Calculated properties

We ran HSE06 on In5SbAs4 (Imm2) and found that its calculated bandgap is 0.07 eV.
We ran r²SCAN on LiMgNi$_2$H$_6$ (P4/mmm, No. 123) and found that its D$_{calc}$ is 3.67 g/cc, its E$_{hull}$ (compound itself excluded from the hull) is -3 meV per atom, its cohesion energy is 2.92 eV/atom and its density of states at the Fermi energy is 0.14 per eV per atom.